Calculated properties

Within r²SCAN, rhombohedral BiFeO3 [R3c] (remark: without LO-TO splitting) is found to have a top optical phonon of 630 cm⁻¹. As measured, BiFeO3 (R3c) has a highest zone-centre phonon of 525 cm⁻¹ (rhombohedral R3c, bulk sample, E mode, Raman spectroscopy).